DFT results

DFT-LDA gives the WS₂/MoS₂/MoS₂ heterotrilayer (top to bottom) with stacking order AbA CaC AbA (registry given bottom first, anions in caps, strained to a shared lattice constant a) (remark: not checked against measurements) a vdW gap d_vdW between layers 1 and 2 from the bottom (atomic plane to atomic plane) of 2.894 Å and a vdW gap d_vdW between layers 2 and 3 from the bottom (atomic plane to atomic plane) of 2.926 Å.